First-principles data

Q: What does r2SCAN give for C3Ge2 (C2/m)?
A: The threshold energy for strong absorption (10 per micrometer) is 2.538 eV, the reflectivity R(λ = 589 nm) is 32.72 %, the n(589 nm) is 3.666, the optical constant k at λ = 589 nm is 0.151, the n(193 nm) is 2.833 and the optical constant k at λ = 193 nm is 2.550.

Q: What does r2SCAN give for Ti3VN2 (Imma)?
A: The electronic density of states near the Fermi level (within about 0.4 eV) is 0.565 states/eV per atom.

Q: What does PET-MAD-S 1.6+D3(BJ) (machine-learned potential) give for silicon tetrafluoride (C2/c)?
A: The enthalpy of formation is -3.38 eV atom⁻¹.

Task: estimate the BEEF-vdW result for AlBa3GeSn2 (Imm2).
Answer: electronic density of states near the Fermi level (within about 0.2 eV) 0.503 states/eV per atom

Q: What does LDA give for Ga2La (P6/mmm) (-2% uniaxial strain along [1-100])?
A: The calculated band gap Eg is 0.00 eV.
As measured, unstrained Ga2La (P6/mmm) has a band gap of 0 eV (a metal, no gap).

Task: estimate the SCAN+rVV10 result for Cr5B3 (I4/mcm) (+1.5% biaxial strain in the (001) plane, other dimensions held).
Answer: calculated band gap Eg 0.00 eV
Measurements on unstrained Cr5B3 (I4/mcm) find a band gap of 0 eV (metallic, no gap).

Q: What does r2SCAN give for As5GaSb4 (I-4)?
A: The mean atomic volume is 27.8 Å³ per atom.

Task: estimate the HSEsol result for Cu2Se3 (R-3m) (on the lattice of Cu2Te3).
Answer: electronic density of states near the Fermi level (within about 0.2 eV) 0.471 states/eV per atom

Q: What does HSE06 give for AgCuGaInSe4 (I-4)?
A: The enthalpy of formation is -0.59 eV atom⁻¹.

Task: estimate the r2SCAN result for Ge2MgPt4Sc (Amm2).
Answer: density 12.55 g/cm3, avg. NN distance rNN 2.587 Å, a 7.121 Å, b lattice parameter 3.538 Å, c 10.45 Å and average distance from the Ge site to its first coordination shell 2.620 Å

Task: estimate the MACE-MPA-0 (machine-learned potential) result for ScCsMo2O8 (P-3m1).
Answer: modulus of rigidity (Hill average) 16.11 GPa, Hill-averaged Young's modulus 39.13 GPa, C11 75.44 GPa, C12 30.38 GPa, C13 9.75 GPa and C33 17.03 GPa

Task: estimate the HSE06 result for Co6GeNi (P-6m2) (-1.5% biaxial strain in the (0001) plane).
Answer: calculated band gap Eg 0.00 eV